Computed values

r2SCAN predicts that orthorhombic AgBa₄NiO₈ (space group Cmmm) has an E_f of -2.0 eV/atom.

r2SCAN predicts that KNaSrCaI6 (space group R3) has an E_f of -1.9 eV/atom.

r2SCAN predicts that orthorhombic K₂Rb₂SeTe (space group Imma) (remark: doubtful: it includes the strain energy of another functional's geometry) has an E_f of -1.2 eV/atom.

MS-B86bl predicts that GdInS2 (space group R-3m) has an E_f of -1.3 eV/atom.

TM gives triclinic C₈H₂₄Cl₂AuN₄O₈ (space group P1̄) (remark: doubtful: it includes the strain energy of another functional's geometry) an E_f of -0.2 eV/atom.

HSE06 predicts that rhombohedral Br₆InTi (space group R3̄) (remark: doubtful: it includes the strain energy of another functional's geometry) has an E_f of -1.1 eV/atom.

AM05 gives hexagonal InPt₂ (space group P6₃/mmc) (remark: doubtful: it includes the strain energy of another functional's geometry) an E_f of -0.3 eV/atom.

r2SCAN-L gives trigonal Be₂Hg₂SeTe₃ (space group P3m1) an E_f of -0.2 eV/atom.

HSE06 gives Pb2HgTe2Cl2 (space group C2/m) (remark: doubtful: it relaxed to a cell whose proportions differ from the given one's by over 8%) an E_f of -0.6 eV/atom.

vdW-DF-cx predicts that B3AlP3As (space group Pmm2) (remark: doubtful: it includes the strain energy of another functional's geometry) has an E_f of -0.2 eV/atom.

SevenNet-0+D3(BJ) (machine-learned potential) gives orthorhombic CdF₈H₄Zn (space group F222) an E_f of -1.9 eV/atom.

r2SCAN gives monoclinic Li₃MgRu₄Zn₄ (space group Cm) an E_f of 0.0 eV/atom.

LDA predicts that Ag2SbF8 (space group C2/m) (remark: doubtful: it includes the strain energy of another functional's geometry) has an E_f of -1.9 eV/atom.

OFR2 predicts that rhombohedral Re₄V₃ (space group R3̄) (remark: doubtful: it includes the strain energy of another functional's geometry) has an E_f of -0.3 eV/atom.

SevenNet-0 (machine-learned potential) gives monoclinic AgHf₄Pt₃ (space group Pm) an E_f of -0.9 eV/atom.

PBEsol predicts that PbHg2MgTe4 (space group R3m) has an E_f of -0.3 eV/atom.

LDA predicts that trigonal Fe₆O (space group P3̄1m) (remark: doubtful: it includes the strain energy of another functional's geometry) has an E_f of -0.1 eV/atom.

BEEF-vdW gives hexagonal Co₁₁Ir (space group P6̄2m) an E_f of 0.0 eV/atom.

r2SCAN gives rhombohedral MgPb₂Se₅Sn₂ (space group R3m) an E_f of -0.7 eV/atom.

r2SCAN+rVV10 predicts that monoclinic In₂S₃Ti (space group P2₁/m) has an E_f of -1.0 eV/atom.

LDA gives rhombohedral AuCu₂GaSc₄ (space group R3̄m) (remark: doubtful: it includes the strain energy of another functional's geometry) an E_f of -0.5 eV/atom.

PET-OMAD-S+D3(BJ) (machine-learned potential) gives triclinic C₈H₆BrN (space group P1̄) an E_f of 0.0 eV/atom.

rev-vdW-DF2 gives PbMgF4 (space group Cmcm) (remark: doubtful: it includes the strain energy of another functional's geometry) an E_f of -3.1 eV/atom.

PBEsol gives hexagonal FeSc₆Se₂ (space group P6̄2m) an E_f of -0.8 eV/atom.

MACE-MPA-0+D3(BJ) (machine-learned potential) predicts that tetragonal BrI₃La₂O₄Sb₂ (space group I4mm) has an E_f of -2.1 eV/atom.

vdW-DF3-opt1 predicts that hexagonal Mo₂TaTe₆ (space group P6̄m2) has an E_f of -0.2 eV/atom.

BEEF-vdW gives tetragonal Cr₂GeNi (space group P4/mmm) (remark: doubtful: it includes the strain energy of another functional's geometry) an E_f of 0.0 eV/atom.

AM05 predicts that BaPdAs (space group P-6m2) has an E_f of -1.0 eV/atom.

LAK gives cubic CaZn (space group Pm3̄m) an E_f of -0.2 eV/atom.

r2SCAN gives CaNiGe2 (space group Cmcm) an E_f of -0.6 eV/atom.

SevenNet-l3i5 (machine-learned potential) predicts that tetragonal FeRhSi₂Sr₂ (space group P4̄m2) has an E_f of -0.6 eV/atom.

RPA@r2SCAN predicts that tetragonal SiTe₃ (space group P4/mmm) has an E_f of 0.3 eV/atom.